Simulation summary

gas-phase reaction Ba(iPr-amd)2 → Ba(iPr-amd) + iPr-amd, iPr-amd: N,N'-diisopropylacetamidinato
functional: a collision-limit estimate on ωB97M-V//PBE0-D3(BJ)
remark: not checked against measurements
maximum possible log10 k∞ at 200 °C, k∞ in s⁻¹: -22.3
maximum possible log10 k∞ at 300 °C, k∞ in s⁻¹: -14.5
maximum possible log10 k∞ at 400 °C, k∞ in s⁻¹: -9.1